Computed values

Crystal  Space group  Theory  Result
RbTl2ZnBr5  I4/mcm  r2SCAN+rVV10  barycentre of the filled part of the Zn 3d band referenced to the valence band edge E_v -6.08 eV; 4p-projected electron count per Br site in the occupied bands 5.5; barycentre of the filled part of the Br 4p band referenced to the valence band edge E_v -1.71 eV
NbSeSCl2  P-1, no. 2  r2SCAN+rVV10  barycentre of the filled part of the Cl 3p band referenced to the valence band edge E_v -3.59 eV
Hg3ZrSe2Cl6  P2_1/c, no. 14  r2SCAN+rVV10  barycentre of the filled part of the Cl 3p band referenced to the valence band edge E_v -1.71 eV
KLiSb2S4  Cmcm  r2SCAN meta-GGA  barycentre of the filled part of the S 3p band referenced to the valence band edge E_v -2.90 eV
potassium tin chloride (K2Sn5Cl12)  C2/m, no. 12  r2SCAN+rVV10  barycentre of the filled part of the Cl 3p band referenced to the valence band edge E_v -2.96 eV
Ba3AlAs3  Pnma  r2SCAN+rVV10  barycentre of the filled part of the As 4p band referenced to the valence band edge E_v -1.30 eV
cesium lithium actinium selenide (CsLiAc2Se4)  Cmcm, no. 63  r2SCAN+rVV10  barycentre of the filled part of the Se 4p band referenced to the valence band edge E_v -1.12 eV
Ba3GeSe4  Pm, no. 6  r2SCAN+rVV10  barycentre of the filled part of the Se 4p band referenced to the valence band edge E_v -1.40 eV
lithium manganese tin chloride (Li2MnSnCl6)  R3, no. 146  r2SCAN+U  barycentre of the filled part of the Cl 3p band referenced to the valence band edge E_v -2.71 eV
RbTlBeBr4  P21/m  r2SCAN+rVV10  barycentre of the filled part of the Br 4p band referenced to the valence band edge E_v -1.22 eV
lanthanum rhodium sulfide (LaRhS3)  Pnma, no. 62  r2SCAN meta-GGA  barycentre of the filled part of the S 3p band referenced to the valence band edge E_v -3.33 eV
K3BiAs6Se12  P-3, no. 147  r2SCAN+rVV10  barycentre of the filled part of the As 4s band referenced to the valence band edge E_v -10.43 eV; 4p-projected electron count per As site in the occupied bands 2.9; 4p-projected electron count per Se site in the occupied bands 4.4; barycentre of the filled part of the Se 4p band referenced to the valence band edge E_v -2.27 eV
CsNiThSe3  P-1  r2SCAN+rVV10  barycentre of the filled part of the Th 5f band referenced to the valence band edge E_v -1.98 eV; 4p-projected electron count per Se site in the occupied bands 4.7; barycentre of the filled part of the Se 4p band referenced to the valence band edge E_v -2.93 eV
lead iridium chloride (PbIrCl6)  P-1, no. 2  r2SCAN+rVV10  barycentre of the filled part of the Cl 3p band referenced to the valence band edge E_v -2.79 eV
RbK2BAs2  C2/c, no. 15  r2SCAN+rVV10  barycentre of the filled part of the As 4s band referenced to the valence band edge E_v -9.67 eV; 4p-projected electron count per As site in the occupied bands 4.1; barycentre of the filled part of the As 4p band referenced to the valence band edge E_v -1.61 eV
thallium cadmium bromide (TlCdBr3)  Pnma, no. 62  r2SCAN+rVV10  barycentre of the filled part of the Br 4p band referenced to the valence band edge E_v -1.92 eV
thallium scandium plutonium sulfide (Tl3ScPu2S6)  C2/m, no. 12  r2SCAN+rVV10  barycentre of the filled part of the Pu 5f band referenced to the valence band edge E_v -0.62 eV; 3p-projected electron count per S site in the occupied bands 4.6; barycentre of the filled part of the S 3p band referenced to the valence band edge E_v -2.95 eV
barium lanthanum beryllium sulfide (BaLa2BeS5)  P2_1/c, no. 14  r2SCAN meta-GGA  barycentre of the filled part of the S 3p band referenced to the valence band edge E_v -1.98 eV
platinum tin selenide (PtSnSe4)  P2/m, no. 10  r2SCAN+rVV10  barycentre of the filled part of the Se 4p band referenced to the valence band edge E_v -3.13 eV
Y2H2TeSe  P-3m1, no. 164  r2SCAN meta-GGA  barycentre of the filled part of the Te 5p band referenced to the valence band edge E_v -1.96 eV; 4p-projected electron count per Se site in the occupied bands 4.7; barycentre of the filled part of the Se 4p band referenced to the valence band edge E_v -2.68 eV
rubidium lead chloride (Rb2Pb3Cl8)  C2/m, no. 12  r2SCAN+rVV10  barycentre of the filled part of the Cl 3p band referenced to the valence band edge E_v -1.58 eV
Fe2SbCl8  C2/m, no. 12  r2SCAN+U+rVV10  barycentre of the filled part of the Cl 3p band referenced to the valence band edge E_v -2.87 eV
sodium barium tin sulfide (Na2BaSnS4)  I-42m, no. 121  r2SCAN+rVV10  barycentre of the filled part of the S 3p band referenced to the valence band edge E_v -1.30 eV
Fr2PbBr2Cl2  I4/mmm, no. 139  r2SCAN+rVV10  barycentre of the filled part of the Cl 3p band referenced to the valence band edge E_v -2.77 eV
RhSbSe3  Pnma  r2SCAN meta-GGA  barycentre of the filled part of the Se 4p band referenced to the valence band edge E_v -3.33 eV
barium tin telluride (BaSnTe2)  P4/mmm, no. 123  r2SCAN+rVV10  barycentre of the filled part of the Te 5s band referenced to the valence band edge E_v -10.21 eV; 5p-projected electron count per Te site in the occupied bands 4.9; barycentre of the filled part of the Te 5p band referenced to the valence band edge E_v -1.67 eV
Ge2BrCl3  C2/m, no. 12  r2SCAN+rVV10  barycentre of the filled part of the Cl 3p band referenced to the valence band edge E_v -2.62 eV
cesium rubidium europium antimonide (CsRbEu2Sb2)  P4mm, no. 99  r2SCAN+rVV10  barycentre of the filled part of the Eu 4f band referenced to the valence band edge E_v -0.09 eV; 5s-projected electron count per Sb site in the occupied bands 1.6; barycentre of the filled part of the Sb 5s band referenced to the valence band edge E_v -8.62 eV; 5p-projected electron count per Sb site in the occupied bands 4.2; barycentre of the filled part of the Sb 5p band referenced to the valence band edge E_v -1.76 eV
sodium thallium manganese iodide (Na3Tl3MnI8)  R-3m, no. 166  r2SCAN+U+rVV10  barycentre of the filled part of the I 5p band referenced to the valence band edge E_v -1.75 eV
K2HfBr2Cl4  C2/m  r2SCAN+rVV10  barycentre of the filled part of the Cl 3p band referenced to the valence band edge E_v -1.62 eV
CsRbB2Br8  P-3, no. 147  r2SCAN+rVV10  barycentre of the filled part of the Br 4p band referenced to the valence band edge E_v -1.42 eV
rubidium lithium plutonium bromide (Rb2LiPuBr6)  P2_1/c, no. 14  r2SCAN+U  barycentre of the filled part of the Br 4p band referenced to the valence band edge E_v -1.95 eV